DFT results

crystal; case; functional; remark; result
non-crystalline zinc tungsten gallium oxide (Zn₀.₇₃W₀.₁₄Ga₀.₁₃O₁.₃₄₅); -; r²SCAN+rVV10; a learned potential made the glass; "volumetric mass density 5.953 g/cm3; Young's modulus 85.891 GPa; avg. CN of cations 4.490; mean bond distance 1.959 angstrom; formation energy relative to the pure elements -1.790 eV/atom"
amorphous Ge28As18Si11Se43; -; a learned potential; -; "volumetric mass density 4.210 g/cm3; number density n 35.779 atoms/nm³; average CN 2.964"
non-crystalline aluminum silicon boron oxide (Al₀.₆₁Si₀.₂₅B₀.₁₄O₁.₆₂₅); -; r²SCAN+rVV10; "a learned potential made the glass; this method failed its lab check; its conductivities tend to be low"; "Allen-Feldman thermal conductivity at 100 K 0.461 W m-1 K-1; Allen-Feldman thermal conductivity at 150 K 0.688 W m-1 K-1; Allen-Feldman thermal conductivity at 200 K 0.855 W m-1 K-1; Allen-Feldman thermal conductivity at 250 K 0.978 W m-1 K-1; Allen-Feldman thermal conductivity at 400 K 1.19 W m-1 K-1; Allen-Feldman thermal conductivity at 500 K 1.26 W m-1 K-1"
non-crystalline Hf₃₀.₄Al₉.₆O₃₀N₃₀; -; r²SCAN+rVV10; a learned potential made the glass; "Cahill minimum lattice thermal conductivity at 300 K 0.99 W m-1 K-1; high-temperature amorphous limit of thermal conductivity (Cahill–Pohl) 1.1 W m-1 K-1; speed of sound (longitudinal) 5.21 km s⁻¹; S-wave velocity 2.74 km s⁻¹"
non-crystalline Te-Ge-Se (28 at.% Ge and 24 at.% Se, balance Te); -; r²SCAN+rVV10; a learned potential made the glass; density d 5.02 g/cm3
non-crystalline Te-In-As (20 at.% In and 8 at.% As, balance Te); -; r²SCAN+rVV10; "a learned potential made the glass; its conductivities tend to be high"; "Cahill minimum lattice thermal conductivity at 300 K 0.24 W m-1 K-1; high-temperature amorphous limit of thermal conductivity (Cahill–Pohl) 0.25 W m-1 K-1; speed of sound (longitudinal) 2.29 km s⁻¹; S-wave velocity 1.23 km s⁻¹"
non-crystalline hafnium zirconium magnesium aluminum oxide (Hf₀.₃₁Zr₀.₂₄Mg₀.₂₃Al₀.₂₂O₁.₆₆); -; r²SCAN+rVV10; a learned potential made the glass; density d 6.05 g/cm3
non-crystalline SiC₁₀.₃₇₅N₁.₁₂₅ (density 2.609 g/cm³); -; r²SCAN+rVV10; a learned potential made the glass; "specific heat capacity in the harmonic approximation at 100 K 0.128 kJ/(kg K); specific heat capacity in the harmonic approximation at 150 K 0.274 kJ/(kg K); specific heat capacity in the harmonic approximation at 200 K 0.435 kJ/(kg K); specific heat capacity in the harmonic approximation at 250 K 0.592 kJ/(kg K); specific heat capacity in the harmonic approximation at 300 K 0.739 kJ/(kg K); specific heat capacity in the harmonic approximation at 400 K 0.989 kJ/(kg K)"
amorphous As39Te61; -; r²SCAN+rVV10; a learned potential made the glass; "specific heat capacity in the harmonic approximation at 500 K 0.230 kJ/(kg K); specific heat capacity in the harmonic approximation at 600 K 0.231 kJ/(kg K)"
amorphous In83W17 oxide; -; r²SCAN with HSE06's shift; a learned potential made the glass; "calculated Tauc gap 3.120 eV; refractive index at a wavelength of 633 nm 2.118"
non-crystalline Te-Ge-In-As (29 at.% Ge, 19 at.% In and 10 at.% As, balance Te); -; r²SCAN with HSE06's shift; "a learned potential made the glass; this method failed a lab check: Tauc gap, between like materials"; calculated Tauc gap 0.384 eV
non-crystalline ZnSnO₃; vacancy on the Sn site; HSE; "this method failed its lab check; a learned potential made the glass"; "SD of the (-2/-3) level above EV over sites 0.30 eV; SD of the (-3/-4) level above EV over sites 0.34 eV; SD of the (-2/-4) level above EV over sites 0.23 eV"
non-crystalline Te-Ge-In (22 at.% Ge and 14 at.% In, balance Te); -; r²SCAN with HSE06's shift; "a learned potential made the glass; this method failed a lab check: Tauc gap, between like materials"; calculated Tauc gap 0.651 eV
non-crystalline hafnium magnesium titanium silicon oxide (Hf₀.₆Mg₀.₂₃Ti₀.₁₂Si₀.₀₅O₁.₇₇); -; r²SCAN+rVV10; "a learned potential made the glass; this method failed its lab check; its conductivities tend to be low"; "Allen-Feldman thermal conductivity at 100 K 0.391 W m-1 K-1; Allen-Feldman thermal conductivity at 150 K 0.559 W m-1 K-1; Allen-Feldman thermal conductivity at 200 K 0.689 W m-1 K-1; Allen-Feldman thermal conductivity at 250 K 0.784 W m-1 K-1; Allen-Feldman thermal conductivity at 400 K 0.937 W m-1 K-1; Allen-Feldman thermal conductivity at 500 K 0.985 W m-1 K-1"
non-crystalline Si₃₈.₄Al₄.₃O₅.₇N₅₁.₆; -; r²SCAN+rVV10; a learned potential made the glass; "specific heat capacity in the harmonic approximation at 100 K 0.163 kJ/(kg K); specific heat capacity in the harmonic approximation at 150 K 0.315 kJ/(kg K); specific heat capacity in the harmonic approximation at 200 K 0.459 kJ/(kg K); specific heat capacity in the harmonic approximation at 250 K 0.585 kJ/(kg K); specific heat capacity in the harmonic approximation at 300 K 0.692 kJ/(kg K); specific heat capacity in the harmonic approximation at 400 K 0.853 kJ/(kg K)"
non-crystalline hafnium zirconium aluminum tantalum oxide (Hf₀.₄₄Zr₀.₃₂Al₀.₁₆Ta₀.₀₈O₁.₉₆); -; r²SCAN+rVV10; a learned potential made the glass; "specific heat capacity in the harmonic approximation at 100 K 0.134 kJ/(kg K); specific heat capacity in the harmonic approximation at 150 K 0.207 kJ/(kg K); specific heat capacity in the harmonic approximation at 200 K 0.267 kJ/(kg K); specific heat capacity in the harmonic approximation at 250 K 0.312 kJ/(kg K); specific heat capacity in the harmonic approximation at 300 K 0.345 kJ/(kg K); specific heat capacity in the harmonic approximation at 400 K 0.388 kJ/(kg K)"